interstitial O2 molecule in amorphous In-Ga-Zn oxide (In:Ga:Zn = 5:1:6), at a site beside a void where it rests at charge 0 as a triplet O2 molecule, with O bonded to no metal, and O bonded to Zn at 2.32 Å
functional: r²SCAN
remark: a learned potential made the glass; not checked against measurements, and a related check on crystals missed; one site in one model; includes a lasting rearrangement of the glass
(-1/-2) level's depth below the conduction band minimum: 0.34 eV

P63mc 4H-SiC with 2.78% V occupancy of the C sublattice (1.3×10²¹ cm⁻³), periodic array of neutral dopants, site beside 4 Si (hexagonal), at the undoped r2SCAN lattice, site symmetry m, no spin-orbit coupling
functional: LAK on r²SCAN geometries
remark: not checked against measurements; another form is close in energy, and other methods may prefer it
CBM weight on V: 11 %
difference in conduction band edge energy between spin channels (minority minus majority): 0.002 eV

A-La2O3, Ni_La defect, net spin 2 μB at charge -1 and 1 μB at charge -2, in a metastable form at charge -2
functional: HISS
remark: it has rearranged away from the named sites
total mass-weighted distortion ΔQ (-1/-2): 7.56 amu^½ Å
max. atomic displacement, -1/-2: 0.85 Å

amorphous Ga-Zn-O with Ga:Zn = 5:1, O atom (bonded to 3 Ga; 2.73 Å from the defect) (the lower in coupling of 2 such) at an O vacancy with one H 2.9 Å away (charge -1; as H on metal; the missing O was bonded to 3 Ga; the metals nearest to the vacant site are Ga at 1.5 Å, Ga at 1.6 Å, Ga at 2.1 Å, Ga at 3.1 Å and Ga at 3.5 Å)
functional: r²SCAN
remark: such values missed their lab check; a learned potential made the glass; metals trap two of the electrons
¹⁷O quadrupolar coupling constant C_Q: 5.28 MHz
asymmetry parameter of the nuclear quadrupole interaction: 0.75

MoOF4 on CO/Mo(110) at a precoverage of 10.7 CO/nm², 1.12 nm² cell
functional: rev-vdW-DF2
remark: a ligand has nearly left the adsorbed molecule
shortest interfacial F–Mo bond, adsorbate F to surface Mo: 2.15 Å
longest molybdenum-fluorine bond length in the adsorbate: 2.45 Å
adsorbate Mo–O bond length: 1.66 Å

freestanding AlN thin film with (10-10) orientation and 6 cation layers derived from the wurtzite structure (P63mc), 3×2 cell, bare, doped with 1 Sc for Al per 92 Å² cell, dopants in the middle layers
functional: one-shot HSE06 on r²SCAN+rVV10 orbitals and geometries
remark: not checked against measurements
solution energy (taking up rock-salt ScN and giving off wurtzite AlN): 1.237 eV per Sc

fluorinated wurtzite ZnO(10-10), with 11.9 F per nm², ligand transfer F* + ZrCl4 → Cl* + ZrFCl3, which hands Cl to a top Zn atom (originally bonded to 4 F and 1 O), 1.34 nm² cell
functional: r²SCAN+rVV10
remark: other bonds change too; the surface is metastable, as it has a lower form
zero-point correction to the activation barrier from the adsorbed state: -0.02 eV
ΔZPE of adsorption before reaction: 0.05 eV

amorphous In-Zn oxide (In:Zn = 5:1), O atom (bonded to 3 In and 1 Zn; 3.84 Å from the defect) at an O vacancy holding one H (charge -1; as H on metal; the missing O was bonded to 4 In; nearest metals In at 1.9 Å, In at 2.0 Å, In at 2.3 Å, In at 2.9 Å and Zn at 3.7 Å)
functional: r²SCAN
remark: not checked against measurements; a learned potential made the glass; it may ionize in a larger cell; metals trap two of the electrons, and in HSE06 such forms are almost never as stable as charge +1; without the cell's charged background, about 0.2 eV higher per unit of positive charge; with the core hole its sign may differ
initial-state chemical shift of the O 1s binding energy from its mean in the defect-free film: 0.41 eV
initial-state contribution to the O 1s binding energy shift, referenced to the same atom with no defect present: -0.14 eV